DFT results

1. Lu2O2Se (space group P-3m1): r2SCAN theoretical E_gap 2.55 eV
2. Hf3Se4 (110) (space group C2/m), 13.7 Å film: HSE06 theoretical E_gap 0.00 eV
3. SnGaIr2Ba (space group P4/nmm): r2SCAN theoretical E_gap 0.00 eV
4. CrLiSe2 (11-20) (space group R-3m), 7.3 Å film: PBEsol+DMFT theoretical E_gap 0.28 eV